r2SCAN+rVV10 gives the reaction Si(NCO)4 → Si(NCO)3* + NCO* at a full inhibitor layer of (dimethylamino)trimethylsilane (bound by SiMe3(NMe2) → SiC5H14N* + ½ H2; 1.9 per nm²), less one molecule per cell, on bare Ru(0001) slab (simulation cell cross-section 1.57 nm²) (remark: an unconfirmed saddle) a TS bond length of the reacting Si–N pair of 2.07 Å, a TS bond length of the reacting Si–Ru pair of 2.27 Å and a TS bond length of the reacting N–Ru pair of 2.05 Å.